With r2SCAN, we obtain for a Si dangling bond (backed by three Si, a model of the Pb1 centre) with added OH near the interface of SiO2/Si(001) (d_int = 0.7 Å (in Si, from interface #2)) (remark: one site in one model; this method missed its lab check) an O-H bond length, charge state 0 of 0.966 Å, a harmonic ν(O-H) at charge state 0 of 3711 cm⁻¹, an anharmonic O–H stretching frequency, charge state 0 of 3508 cm⁻¹, a harmonic O–D stretching frequency, charge state 0 of 2702 cm⁻¹ and an anharmonic O–D stretching-mode wavenumber (q = 0) of 2594 cm⁻¹.
With r²SCAN+rVV10, we obtain for the band of the bend of NH bonded to three Al (the higher in wavenumber of 2 such; one mode per cell) at the reacting site after the step N-H* + MoO2Cl2 → N-MoO2Cl* + HCl on (10-10) surface of AlN with one NH2 group bonded to each outermost aluminum and one hydrogen atom to each outermost nitrogen (cell covering 0.9 square nanometres) (remark: not checked against measurements; the product may have lower forms) a per-cell infrared absorption intensity for light polarized normal to the surface of 0.0 km/mol.
With HSE06 on r²SCAN geometries, we obtain for an In atom (with a share of the trapped electrons; neighbours O at 2.15, 2.15, 2.27 and 2.45 Å; nearest metal In at 2.97 Å; 3.25 Å from the defect) at interstitial H (charge -1; as a hydroxyl; nearest metals Ga at 2.4 Å, In at 2.6 Å, In at 2.7 Å, Ga at 2.7 Å and Ga at 2.9 Å) in low-density a-InGaZnO4 (ρ = 5.53 g/cm³) (remark: such values missed their lab check, which had only other elements; a learned potential made the glass; metals trap two of the electrons, and in HSE06 such forms are almost never as stable as charge +1) a quadrupole coupling constant C_Q of ¹¹⁵In of -254 MHz and an EFG tensor asymmetry of 0.66.
With ωB97M-V//ωB97X-D3(BJ), we obtain for the gas-phase dissociative electron attachment e⁻ + BF3(OMe2) → BF3⁻ + Me2O (remark: not checked against measurements) a minimum energy thermochemically required for the reaction at 0 K of 1.18 eV.
With r2SCAN, we obtain for a perfect crystal of bcc Mo (pulled normal to (321) at 0 K with the lateral lattice held and no shear, in its smallest cell, which allows no slip) a mean lateral stress (at the highest normal stress, tension positive) of 29.6 GPa.
Calculations on the etch step (*CH2)2(*O)SiF + HF(g) + HF(g) → (*CH2)(*O)SiF2 + *CH3 + HF(g) (HF breaking the Si-C back bond, with a second HF as the proton's relay; CH2 in place of two of the site's O neighbours) on α-cristobalite SiO2(101) with a single-silanol density of 4.9 × 10^14 cm⁻² (simulation cell with a 1.63 nm² cross-section parallel to the surface) with r²SCAN+rVV10 (remark: not checked against measurements) yield an E_ads of both molecules together before reaction (negative if bound) of -1.26 eV, a ΔE_rxn (separated reactants → separated products) of -1.07 eV, a reaction energy before product desorption, relative to the separated reactants of -1.50 eV and an energy change on desorption of the gaseous product of 0.42 eV.
Calculations on the Sc + Xe system (two neutral atoms in free space) (lowest unrestricted SCF solution located) with scalar-relativistic ωB97M-V (remark: unlike r2SCAN's) yield a net unpaired electron count at an internuclear distance of 1 Å of 1 and a net unpaired electron count at an internuclear distance of 1.2 Å of 3.
With HSE06 on r²SCAN+rVV10 geometries, we obtain for a free-standing (-111) film of 2 cation layers cut from monoclinic (P21/c) Hf0.5Zr0.5O2 (Hf and Zr in alternate planes, in-plane lattice relaxed, with areas as cut, bare) (remark: not checked against measurements; the k-mesh can miss a band edge) an ionization potential (IP) at the face with the higher vacuum level of 8.00 eV, an ionization energy (IE) on the side with the lower vacuum energy of 7.86 eV, an electron affinity Eea of the termination with the higher vacuum energy of 2.27 eV, an electron affinity (EA) on the lower-vacuum-level side of 2.13 eV and a theoretical band gap Eg (counting any surface states) of 5.73 eV.